Calculated properties

Formula, Symmetry, Method, "Energy of mixing ΔE_mix (reference states: Bi2Sb2Se3Te3 and As2Sb2Se3Te3, both in space group Cm) [meV atom⁻¹]"
Bi3AsSb4Se6Te6, Pm, PBE+D3(BJ), 10.05